DFT results

BiMnO(AsO4) [No. 2] was studied in r2SCAN+U and HSE06, where its high-frequency dielectric constant ε_∞ equals 3.94, its ε_0 − ε_∞ equals 9.62, its refractive index equals 1.98, its birefringence magnitude equals 0.105, its optical reflectivity at photon energies below E_g equals 0.109 and its electronic polarizability equals 13.2 Å³ per formula unit.

Ca3GaAs3 [No. 62] was studied in HSE06+SOC, where its 600 K intrinsic carrier concentration equals 3.4e+15 cm^-3 and its 900 K intrinsic carrier concentration equals 1.6e+17 cm^-3.